Calculated properties

## V_O with 2 added F near the m-HfO2(001)/a-SiO2 interface, 2.0 Å into the amorphous SiO2 from interface 1
r2SCAN meta-GGA results
remark: one site in one model; not checked against measurements
binding energy (positive if bound) relative to 2 free F atoms (Fermi level at the VBM of monoclinic HfO2): 5.52 eV
binding energy (positive if bound) relative to 2 free F atoms (Fermi level at mid-gap of monoclinic HfO2): 10.10 eV

## an O vacancy with added 2 F near the interface of Si4O5N2 on Si(001), 0.6 Å into the Si from interface 2
HISS results
remark: one site in one model; a nearby site is lower; a lower state of another sort isn't counted; not checked against measurements
binding energy (positive if bound) relative to 2 free F atoms (charge 0 before and after): 9.14 eV
binding energy (positive if bound) relative to 2 free F atoms (Fermi level at the VBM of Si): 9.14 eV
binding energy (positive if bound) relative to 2 free F atoms (Fermi level at mid-gap of Si): 9.14 eV
binding energy (positive if bound) relative to 2 free F atoms (Fermi level at the CBM of Si): 9.14 eV